First-principles data

An In atom (neighbours O at 2.13, 2.17, 2.18, 2.20, 2.21 and 2.58 Å; nearest metal Zn at 2.97 Å; 4.7 Å from the defect) at an O vacancy (charge +1; the missing O was bonded to 1 In and 2 Zn; nearest metals Zn at 1.7 Å, Zn at 1.9 Å, In at 2.1 Å, Zn at 3.4 Å and Zn at 3.5 Å) in amorphous In-Zn oxide (In:Zn = 1:1) was studied in HSE06 on r2SCAN geometries (remark: a learned potential made the glass; this form is never the stable one in HSE06), where its s-projected atomic spin population (PAW sphere) equals 0.002 electrons, its p contribution to the atom's net spin in its projector augmented-wave (PAW) sphere equals 0.000 electrons and its d-projected spin population within the atomic PAW sphere equals 0.000 electrons.